DFT results

At the hybrid DFT (HSE06) level, Ba3 S2 Se1 in P-3m1 shows a me* of 0.42 m₀.
According to DFT (r2SCAN), Pb7 Te8 Zn1 in Pmmm has a me* of 0.20 m₀.
At the DFT (PBEsol) level, Ag1 Cl6 Ir1 K2 in P-3m1 shows a me* of 1.14 m₀.
At the hybrid DFT (HSE06) level, Cd1 K2 S2 Te2 Th1 in P2/m shows a me* of 0.53 m₀.